DFT results

crystal, space group, system, expt., theory, computed direct band gap [eV]
Au₂S, Pn3̄m, P = 1 GPa, -, DFT-PBE, 1.924
hexagonal La₂O₃, -, uniaxially strained by +1% along [112̄0], "La2O3 (C-form, Ia-3): optical gap 5.6 eV (film, onset of strong absorption, UV absorption edge)", DFT-PBE, 3.963